Computed values

crystal; symmetry; system; method; result
RbNpTeSe; R3m; 237Np Mössbauer spectrum; r²SCAN+rVV10; Np isomer shift relative to NpAl2 24 mm/s
NpPO4; P21/c; 237Np Mössbauer spectrum; r2SCAN; Np isomer shift relative to NpAl2 37 mm/s
NpSbSe4; C2/m; 237Np Mössbauer spectrum; r²SCAN+rVV10; Np isomer shift relative to NpAl2 -4 mm/s
LiUNpSe4 (lithium uranium neptunium selenide); Imma; 237Np Mössbauer spectrum; r²SCAN+rVV10; Np isomer shift relative to NpAl2 17 mm/s
K4PaNp3S8 (potassium protactinium neptunium sulfide); R-3m; 237Np Mössbauer spectrum; r²SCAN+rVV10; Np isomer shift relative to NpAl2 22 mm/s
CuNpO2(TeO3)2; P-1; 237Np Mössbauer spectrum; r²SCAN+rVV10; Np isomer shift relative to NpAl2 -58 mm/s
Cs3NpSn2Te6 (cesium neptunium tin telluride); C2/m; 237Np Mössbauer spectrum; r²SCAN+rVV10; Np isomer shift relative to NpAl2 3 mm/s
Rb3Ba2NpTe6; C2/m; 237Np Mössbauer spectrum; r²SCAN+rVV10; Np isomer shift relative to NpAl2 0.00 mm/s
CsCl-type NpTe; -; 237Np Mössbauer spectrum; r²SCAN+rVV10; Np isomer shift relative to NpAl2 24 mm/s
Li2NpSe3 (lithium neptunium selenide); Cmmm; 237Np Mössbauer spectrum; r2SCAN; Np isomer shift relative to NpAl2 0.00 mm/s
Np2AuSb4 (neptunium gold antimonide); P-4m2; 237Np Mössbauer spectrum; r²SCAN+rVV10; Np isomer shift relative to NpAl2 22 mm/s
Na2NpTi2S6 (sodium neptunium titanium sulfide); C2/m; 237Np Mössbauer spectrum; r2SCAN; Np isomer shift relative to NpAl2 2 mm/s
Tl2NpBr2Cl4; C2/m; 237Np Mössbauer spectrum; r2SCAN; Np isomer shift relative to NpAl2 -5 mm/s
Rb2K3NpS6; C2/m; 237Np Mössbauer spectrum; r²SCAN+rVV10; Np isomer shift relative to NpAl2 -48 mm/s
CsPdNpTe3 (cesium palladium neptunium telluride); P21/m; 237Np Mössbauer spectrum; r²SCAN+rVV10; Np isomer shift relative to NpAl2 11 mm/s
K3La2NpS6 (potassium lanthanum neptunium sulfide); C2/m; 237Np Mössbauer spectrum; r²SCAN+rVV10; Np isomer shift relative to NpAl2 22 mm/s
K3NpZr2Te6 (potassium neptunium zirconium telluride); P-1; 237Np Mössbauer spectrum; r²SCAN+rVV10; Np isomer shift relative to NpAl2 22 mm/s
Pb2AuNpO8 (lead gold neptunium oxide); C2/m; 237Np Mössbauer spectrum; r2SCAN; Np isomer shift relative to NpAl2 -58 mm/s
LiInNpCl6 (lithium indium neptunium chloride); P-31c; 237Np Mössbauer spectrum; r2SCAN; Np isomer shift relative to NpAl2 -4 mm/s
SrNpAs2 (strontium neptunium arsenide); R-3m; 237Np Mössbauer spectrum; r²SCAN+rVV10; Np isomer shift relative to NpAl2 5 mm/s
NaNpP2O7; C2; 237Np Mössbauer spectrum; r2SCAN; Np isomer shift relative to NpAl2 33 mm/s
SrNp(PO4)2; Cmce; 237Np Mössbauer spectrum; r2SCAN; Np isomer shift relative to NpAl2 -5 mm/s
KNpGeBr6; P-31c; 237Np Mössbauer spectrum; r2SCAN; Np isomer shift relative to NpAl2 29 mm/s
K3Ce2NpN6; C2/m; 237Np Mössbauer spectrum; r2SCAN; "Np isomer shift relative to NpAl2 -64 mm/s; quadrupole coupling eQV_zz at the Np site 132.41 mm/s; electric field gradient Vzz at Np 67.7 ×10²¹ V/m²; neptunium electric field gradient (EFG) asymmetry parameter 0.01"